DFT results

(11-20) trigonal CdAgNaSe₂ surface (P3m1), d_slab = 6.5 Å by vdW-DF-cx → electron affinity (EA) 3.60 eV
CeH₂P₂O₆, 2D sheet by PBEsol → electron affinity (EA) 5.17 eV
(11-20) rhombohedral AlCdSbSe surface (R3m), d_slab = 15.2 Å by HSE06 → electron affinity (EA) 3.83 eV
CaYO2Cl (C2/m), (010) surface, 7.9 Å film by PBEsol → electron affinity (EA) 1.64 eV
(010) monoclinic In₃BiS₆ surface (P2₁/m), d_slab = 7.7 Å by PBEsol → electron affinity (EA) 4.77 eV
(100) tetragonal SnGe₄Si surface (I-4m2), hydrogen-terminated film, 8.2 Å thick by WC → electron affinity (EA) 3.40 eV
(11-20) hexagonal BiZnFr surface (P-6m2), d_slab = 9.4 Å by optPBE-vdW → electron affinity (EA) 2.94 eV
(001) orthorhombic InKS surface (Cmcm), d_slab = 12.0 Å by r2SCAN+rVV10 → electron affinity (EA) 2.79 eV
monoclinic Mo₅S₇SeTe₂ (Cm), 2D sheet, 2 monolayers by HSE06+D3(BJ) (remark: doubtful) → electron affinity (EA) 4.16 eV
(100) orthorhombic Au₃Rb₅O₂ surface (Pbam), d_slab = 7.3 Å by HSE06 → electron affinity (EA) 1.57 eV
(110) FeNaCs₂Cl₆ double perovskite surface (Fm-3m), d_slab = 10.9 Å by HSE06 → electron affinity (EA) 4.78 eV
(110) monoclinic AgBaAsTe₃ surface (P2₁/m), d_slab = 11.6 Å by PBEsol → electron affinity (EA) 3.31 eV
(100) orthorhombic HgCdOSe surface (Pca2₁), d_slab = 13.4 Å by r2SCAN+rVV10 → electron affinity (EA) 5.12 eV
(10-10) trigonal MgSr₂S₃ surface (P-3m1), d_slab = 7.0 Å by PBEsol → electron affinity (EA) 2.66 eV
Cd5S2Se3 (C2), (100) surface, 18.9 Å film by r2SCAN+rVV10 → electron affinity (EA) 5.03 eV
(100) monoclinic FeAsTe surface (P2₁/c), d_slab = 11.2 Å by N12-SX → electron affinity (EA) 4.04 eV
rhombohedral GeBi₂Se₄ (R-3m), 2D sheet, 2 monolayers by LDA → electron affinity (EA) 5.15 eV
(100) tetragonal Zn₂MgTe₃ surface (I-4m2), d_slab = 4.4 Å by r2SCAN+D4 → electron affinity (EA) 3.01 eV
(100) tetragonal SrRbSb surface (P4/nmm), d_slab = 8.4 Å by LDA → electron affinity (EA) 2.96 eV
NaPrO2 (I41/amd), (001) surface, 5.4 Å film by r2SCAN+SOC → electron affinity (EA) 1.75 eV
In2Al3P5 (R3m), (11-20) surface, 6.0 Å film by r2SCAN → electron affinity (EA) 4.91 eV
(010) beta-SrHN surface, d_slab = 9.7 Å by PBEsol → electron affinity (EA) 1.67 eV
(010) monoclinic YLuO₄ surface (Cm), d_slab = 3.6 Å by r2SCAN+D3(BJ)-ATM → electron affinity (EA) 1.66 eV
rhombohedral CaPS₃ (R-3), 2D sheet, 1-layer by r2SCAN+D4 → electron affinity (EA) 3.89 eV
(100) tetragonal AlIn₄Sb₅ surface (I-4m2), d_slab = 4.6 Å by r2SCAN → electron affinity (EA) 3.72 eV
(11-20) hexagonal LuKO₂ surface (P6₃/mmc), d_slab = 8.4 Å by HSE06 → electron affinity (EA) 0.87 eV
CuK₂O₂, thin (110)-oriented layer, film thickness ~11 Å, plane indexed on the ordered lattice, Hg replacing the outermost Cu atoms by r2SCAN → electron affinity (EA) 3.60 eV
Pb4SnS3Se2 (Cm), (010) surface, 4.2 Å film by PBEsol → electron affinity (EA) 3.24 eV
(10-10) rhombohedral BiGaTe₂ surface (R-3m), d_slab = 7.6 Å by MS2 → electron affinity (EA) 4.22 eV
(100) zircon-type CeSiO₄ surface, d_slab = 10.5 Å by r2SCAN → electron affinity (EA) 5.75 eV
(100) tetragonal AlB₂P₂As surface (I-4m2), d_slab = 3.4 Å by HSE12 → electron affinity (EA) 3.50 eV
(010) monoclinic OsCs₂O₂F₄ surface (C2/m), d_slab = 9.5 Å by HSEsol+SOC → electron affinity (EA) 3.66 eV